{"compound": "LaZrN2", "space_group": "R-3m", "system": "ε_biax = +0.75% in the (0001) plane", "method": "PBEsol", "density of electronic states g(E) within roughly 0.2 eV on either side of the Fermi level [states/eV per atom]": 0.266, "mean Fermi velocity ⟨v_F⟩ [10⁵ m/s]": 7.466, "energy difference ΔE with respect to the unstrained lattice [meV atom⁻¹]": 1.537, "direction-averaged in-plane stress σ_ip (positive for tension) [GPa]": 2.349}
{"compound": "BaZnSb2", "space_group": "P4/nmm", "system": "+2.4% biaxial strain in the (001) plane", "method": "MS-B86bl", "remark": "doubtful", "density of electronic states g(E) within roughly 0.2 eV on either side of the Fermi level [states/eV per atom]": 0.160}
{"compound": "V2B", "space_group": "I4/mcm", "system": "at p = 10 GPa", "method": "PBEsol", "density of electronic states g(E) within roughly 0.2 eV on either side of the Fermi level [states/eV per atom]": 0.592}
{"compound": "CrV3P4", "space_group": "Pm", "system": "ε_biax = -1% in the (001) plane", "method": "r2SCAN", "remark": "doubtful: the average over energy may be far from the value at the Fermi level itself, and can even change the other way", "density of electronic states g(E) within roughly 0.2 eV on either side of the Fermi level [states/eV per atom]": 0.511}
{"compound": "Nb3SnGe5", "space_group": "C2", "system": "at the lattice parameters of V3SnGe5", "method": "HSE06", "density of electronic states g(E) within roughly 0.2 eV on either side of the Fermi level [states/eV per atom]": 0.313}
{"compound": "LaYNi4Ga2", "space_group": "P-6m2", "method": "HSE06", "density of electronic states g(E) within roughly 0.2 eV on either side of the Fermi level [states/eV per atom]": 0.462, "isotropic shear modulus μ (Hill approximation) [GPa]": 36.49, "isotropic Young's modulus in the Voigt–Reuss–Hill (VRH) scheme [GPa]": 96.95, "elastic modulus C11 [GPa]": 181.6, "elastic modulus C12 [GPa]": 87.30, "elastic modulus C13 [GPa]": 52.60}
{"compound": "PtPd2Zn6", "space_group": "C2/m", "method": "BEEF-vdW", "density of electronic states g(E) within roughly 0.2 eV on either side of the Fermi level [states/eV per atom]": 0.251}
{"compound": "Ni3CuAl2", "space_group": "P3m1", "method": "MS-PBEl", "density of electronic states g(E) within roughly 0.2 eV on either side of the Fermi level [states/eV per atom]": 0.697}
{"compound": "Mn3Fe3Co2Pt2", "space_group": "P4mm", "method": "r2SCAN", "density of electronic states g(E) within roughly 0.2 eV on either side of the Fermi level [states/eV per atom]": 0.353, "spin polarization ratio near the Fermi energy [%]": -22.10, "largest local magnetic moment (spin contribution) [μB]": 3.741}
{"compound": "Sc3Fe2RuSi3", "space_group": "Amm2", "method": "PBEsol", "density of electronic states g(E) within roughly 0.2 eV on either side of the Fermi level [states/eV per atom]": 0.455, "spin polarization ratio near the Fermi energy [%]": 2.85, "largest local magnetic moment (spin contribution) [μB]": 0.436}
{"compound": "GeSiC", "space_group": "Ima2", "system": "at p = 6 GPa", "method": "SOGGA", "density of electronic states g(E) within roughly 0.2 eV on either side of the Fermi level [states/eV per atom]": 0.335}
{"compound": "GeSb3", "space_group": "R-3m", "method": "MS2", "density of electronic states g(E) within roughly 0.2 eV on either side of the Fermi level [states/eV per atom]": 0.439}
{"compound": "Pt8Cu", "space_group": "I4/mmm", "method": "HSE12", "density of electronic states g(E) within roughly 0.2 eV on either side of the Fermi level [states/eV per atom]": 0.589}
{"compound": "NiSi2P3", "space_group": "Imm2", "system": "+3% uniaxial strain along [001]", "method": "vdW-DF-C09", "density of electronic states g(E) within roughly 0.2 eV on either side of the Fermi level [states/eV per atom]": 0.214}
{"compound": "Co4RuAl3", "space_group": "P4mm", "method": "PBEsol", "density of electronic states g(E) within roughly 0.2 eV on either side of the Fermi level [states/eV per atom]": 0.847, "spin polarization ratio near the Fermi energy [%]": -38.91, "largest local magnetic moment (spin contribution) [μB]": 1.648}
{"compound": "La4PdAg3", "space_group": "Pmm2", "system": "ε_biax = -1.5% in the (001) plane", "method": "HISS+SOC", "density of electronic states g(E) within roughly 0.2 eV on either side of the Fermi level [states/eV per atom]": 0.722, "energy difference ΔE with respect to the unstrained lattice [meV atom⁻¹]": 1.867, "direction-averaged in-plane stress σ_ip (positive for tension) [GPa]": -0.676}
{"compound": "In6Ag2Ga", "space_group": "P-3m1", "system": "at the lattice parameters of Mg6Ag2Ga", "method": "PBEsol", "density of electronic states g(E) within roughly 0.2 eV on either side of the Fermi level [states/eV per atom]": 0.338}
{"compound": "Rb2TiH5", "space_group": "P4/mmm", "method": "PBEsol", "density of electronic states g(E) within roughly 0.2 eV on either side of the Fermi level [states/eV per atom]": 0.372, "spin polarization ratio near the Fermi energy [%]": 97.02, "largest local magnetic moment (spin contribution) [μB]": 0.648}
{"compound": "PdCu4Sn", "space_group": "F-43m", "method": "WC", "density of electronic states g(E) within roughly 0.2 eV on either side of the Fermi level [states/eV per atom]": 0.478}
{"compound": "Yb3InC", "space_group": "Pm-3m", "method": "GAM", "density of electronic states g(E) within roughly 0.2 eV on either side of the Fermi level [states/eV per atom]": 1.487}
{"compound": "BaCuZn2", "space_group": "Cmcm", "system": "ε_biax = +3% in the (100) plane, all other strains zero", "method": "r2SCAN", "remark": "doubtful: the average over energy may be far from the value at the Fermi level itself, and can even change the other way", "density of electronic states g(E) within roughly 0.2 eV on either side of the Fermi level [states/eV per atom]": 0.445}
{"compound": "Ag3Ni", "space_group": "P4/mmm", "method": "r2SCAN", "density of electronic states g(E) within roughly 0.2 eV on either side of the Fermi level [states/eV per atom]": 0.559, "mean Fermi velocity ⟨v_F⟩ [10⁵ m/s]": 5.395}
{"compound": "SrMg2Au2Pb2", "space_group": "R-3m", "method": "HSE06", "density of electronic states g(E) within roughly 0.2 eV on either side of the Fermi level [states/eV per atom]": 0.237}
{"compound": "CuGePSe", "space_group": "R3m", "system": "ε_biax = +0.75% in the (10-10) plane", "method": "PBEsol", "density of electronic states g(E) within roughly 0.2 eV on either side of the Fermi level [states/eV per atom]": 0.185, "mean Fermi velocity ⟨v_F⟩ [10⁵ m/s]": 4.094, "energy difference ΔE with respect to the unstrained lattice [meV atom⁻¹]": 0.816, "direction-averaged in-plane stress σ_ip (positive for tension) [GPa]": 0.887}
{"compound": "RhPd8", "space_group": "I4/mmm", "system": "ε_biax = +0.75% in the (001) plane", "method": "PBEsol", "density of electronic states g(E) within roughly 0.2 eV on either side of the Fermi level [states/eV per atom]": 2.162, "energy difference ΔE with respect to the unstrained lattice [meV atom⁻¹]": 0.793, "direction-averaged in-plane stress σ_ip (positive for tension) [GPa]": 1.289}
{"compound": "TaCoNi2", "space_group": "Amm2", "system": "ε_biax = -1.5% in the (001) plane", "method": "r2SCAN", "density of electronic states g(E) within roughly 0.2 eV on either side of the Fermi level [states/eV per atom]": 0.350, "energy difference ΔE with respect to the unstrained lattice [meV atom⁻¹]": 8.031, "direction-averaged in-plane stress σ_ip (positive for tension) [GPa]": -7.287}
{"compound": "BaPt4Ag", "space_group": "F-43m", "method": "r2SCAN", "density of electronic states g(E) within roughly 0.2 eV on either side of the Fermi level [states/eV per atom]": 0.501}
{"compound": "SrPtCu4", "space_group": "P-6m2", "method": "HSE06", "density of electronic states g(E) within roughly 0.2 eV on either side of the Fermi level [states/eV per atom]": 0.205}
{"compound": "VRe", "space_group": "Imma", "method": "PBEsol", "density of electronic states g(E) within roughly 0.2 eV on either side of the Fermi level [states/eV per atom]": 0.541, "mean Fermi velocity ⟨v_F⟩ [10⁵ m/s]": 5.703, "isotropic shear modulus μ (Hill approximation) [GPa]": 150.3, "isotropic Young's modulus in the Voigt–Reuss–Hill (VRH) scheme [GPa]": 387.1, "Voigt-Reuss-Hill Poisson ratio ν_VRH": 0.287, "polycrystalline longitudinal sound velocity [km/s]": 5.903}
{"compound": "Pt7Sb", "space_group": "Fm-3m", "method": "r2SCAN", "density of electronic states g(E) within roughly 0.2 eV on either side of the Fermi level [states/eV per atom]": 1.051}
{"compound": "MgYRh2Sn2", "space_group": "P-3m1", "method": "MS0", "density of electronic states g(E) within roughly 0.2 eV on either side of the Fermi level [states/eV per atom]": 0.441}
{"compound": "IrRu", "space_group": "P-3m1", "method": "HSE06", "density of electronic states g(E) within roughly 0.2 eV on either side of the Fermi level [states/eV per atom]": 0.774}